First-principles data

binary-encounter-Bethe (BEB) theory on Hartree-Fock orbitals with an ωB97M-V threshold gives gaseous TaCl3 (name: tantalum trichloride) (remark: not checked against measurements; Hartree-Fock's electronic state may differ from DFT's; a ground state's spin is unsure; spin-contaminated) a σ_ion (total, electron impact, 8 eV) of 0.0390 Å², a σ_ion (total, electron impact, 10 eV) of 0.502 Å², a σ_ion (total, electron impact, 12 eV) of 0.927 Å², a σ_ion (total, electron impact, 15 eV) of 2.14 Å², a σ_ion (total, electron impact, 20 eV) of 5.60 Å² and a σ_ion (total, electron impact, 30 eV) of 9.86 Å².
r²SCAN+rVV10 gives vacancy-compensated Ba-doped Hf0.5Zr0.5O2 (monoclinic, P21/c) with 6.25% Ba on cation sites and 3.12% vacancies on O sites (in-plane lattice fixed to the polar phase's (001) plane at +2% biaxial strain, most stable orientation of this phase, one Hf15Zr15Ba2O62 special quasirandom structure) (remark: not checked against measurements) a short lattice constant of the pseudocubic cell of 5.136 Å, an intermediate-length cell edge in the pseudocubic setting of 5.148 Å and a largest of the three pseudocubic cell lengths of 5.403 Å.
transition-state theory on r²SCAN+rVV10 gives 1-hexene adsorbed on bare W(110) (1.13 nm² cell, gas at 10 Pa) a log₁₀ of the equilibrium fractional surface coverage of the undissociated molecule at 250 °C, reactions excluded of 0.0.
ωB97M-V//ωB97X-D3(BJ) predicts that the unimolecular decomposition NbOBr2⁻ → O⁻ + NbBr2 in vacuum (remark: not checked against measurements) has a 0 K dissociation energy of 8.11 eV.